DFT results

An O atom (neighbours Ga at 1.81 Å (which has 4 O), Zn at 2.03 Å (4 O), In at 2.12 Å (4 O); 3.02 Å from the defect) at an O vacancy holding one H (charge +1; as H on metal; the missing O was bonded to 1 In and 2 Ga; nearest metals In at 2.0 Å, Ga at 2.7 Å, Ga at 2.9 Å, Zn at 3.2 Å and Zn at 3.3 Å) in low-density a-InGaZnO₄ model with ρ = 4.75 g·cm⁻³ was studied in LAK on r²SCAN geometries (remark: such values missed their lab check; a learned potential made the glass; includes a lasting rearrangement of the glass), where its ¹⁷O quadrupolar coupling constant C_Q equals 4.98 MHz and its electric field gradient asymmetry parameter equals 0.35.